Simulation summary

At the r2SCAN ΔSCF level, an O atom (neighbours Ga at 1.83 Å (which has 5 O), Zn at 1.90 Å (4 O), Zn at 1.94 Å (4 O); 3.6 Å from the defect) at an O vacancy holding one H (charge +1; as H on metal; the missing O was bonded to 2 In and 2 Ga; nearest metals Ga at 1.9 Å, In at 2.2 Å, Ga at 2.6 Å, In at 2.8 Å and In at 3.5 Å) in a-InGaZnO4 obtained at a quenching rate of 270 K ps⁻¹ (remark: not checked against measurements; a learned potential made the glass; without the cell's charged background, about 0.2 eV higher per unit of positive charge) shows an O 1s binding energy relative to the average for oxygen in the defect-free film of -0.71 eV.